Computed values

We ran r2SCAN, against HSE06's band edges on the point defect Pb_Bi in Bi2O2(SO4) in C2/c and found that its donor depth below E_c is 3.05 eV, its min(E_T − E_V, E_C − E_T) for the deepest defect level is 0.99 eV and its E_A − E_V of the dopant is 0.99 eV.

We ran r2SCAN, against HSE06's band edges on Rh on Cu's site in Cu2ZnGeTeS3 in Cm and found that its donor depth below E_c is 0.64 eV, its min(E_T − E_V, E_C − E_T) for the deepest defect level is 0.49 eV and its defect-related photoluminescence (PL) peak energy is 0.51 eV.

We ran r2SCAN, against HSE06's band edges on interstitial H in La3InO6 in Cmc21 and found that its donor depth below E_c is 1.09 eV, its energy of the defect's acceptor level (E_VBM = 0) is 3.18 eV, its min(E_T − E_V, E_C − E_T) for the deepest defect level is 1.09 eV and its E_f(H_i⁺) at the VBM referenced to H2(g) is -1.99 eV.

We ran a hydrogen-like model (on r2SCAN+rVV10's band mass) on the point defect Ga_i in Bi3SbTe6 in P21/m (remark: a hydrogen-like estimate) and found that its donor depth below E_c is 0.00 eV.

When interstitial H in Ca2Hf3O8 in C2/m is calculated with r2SCAN, against HSE06's band edges, the donor depth below E_c is 1.57 eV, the energy of the defect's acceptor level (E_VBM = 0) is 4.25 eV, the min(E_T − E_V, E_C − E_T) for the deepest defect level is 1.57 eV and the E_f(H_i⁺) at the VBM referenced to H2(g) is -2.48 eV.

When the point defect As_i in PrTeI in Pmmn is calculated with r2SCAN+rVV10, against HSE06's band edges (remark: 4f levels left out), the donor depth below E_c is 1.11 eV, the energy of the defect's acceptor level (E_VBM = 0) is 1.37 eV and the min(E_T − E_V, E_C − E_T) for the deepest defect level is 1.09 eV.

When the point defect N_i in ordered Mg0.75Cd0.25Te in P-43m is calculated with r2SCAN+rVV10, against HSE06's band edges, the donor depth below E_c is 2.00 eV, the energy of the defect's acceptor level (E_VBM = 0) is 1.50 eV and the min(E_T − E_V, E_C − E_T) for the deepest defect level is 1.26 eV.

When the point defect Mn_Al in ordered Ga0.75Al0.25N in Cm is calculated with r2SCAN, against HSE06's band edges, the donor depth below E_c is 2.26 eV, the energy of the defect's acceptor level (E_VBM = 0) is 2.13 eV and the min(E_T − E_V, E_C − E_T) for the deepest defect level is 1.60 eV.